Formula	Symmetry	Theory	Remark	Result
La2Cu2Ga	P4/mbm	SevenNet-l3i5 (machine-learned potential)	-	elastic constant C44 16.01 GPa; Poisson's ratio (Hill average) 0.418; longitudinal speed of sound in a polycrystal 3.016 km/s; transverse speed of sound in a polycrystal 1.134 km/s; elastic Debye temperature 134.7 K
Sr2MnPt3Si4	P-4m2	HSE06 hybrid DFT	doubtful	elastic constant C44 64.79 GPa; Poisson's ratio (Hill average) 0.312